Calculated properties

compound & space group & functional & remark & energy of formation [eV per atom] \\
\hline
orthorhombic RbAgH$_{2}$I$_{4}$ & I222, orthorhombic & MACE-MPA-0 (machine-learned potential) & - & -0.59 \\
orthorhombic Nb$_{3}$Pd & Cmmm, orthorhombic & HSE & doubtful: it includes the strain energy of another functional's geometry & -0.22 \\
CrHfAs2 & P-3m1 & r²SCAN+rVV10 & - & -0.80 \\
monoclinic IrSiTe & P2$_{1}$/c, monoclinic & PET-MAD-S 1.6 (machine-learned potential) & - & -0.56 \\